Computed values

| Compound | System | Functional | Bader charge of the Y atom [e] | Total Bader charge of the ligands [e] | Outward displacement of the Y atom [Å] | Length of the Y atom's shortest bond to the surface [Å] | Number of the Y atom's remaining bonds to the surface |
|---|---|---|---|---|---|---|---|
| YF3(010) with an extra YF3 formula unit | added Y atom (originally bonded to 6 F) carrying 2 CH3 (the surface has 2 F fewer), 1.66 nm² cell | r2SCAN+rVV10 | 2.23 | -1.34 | 0.04 | 2.12 | 4 |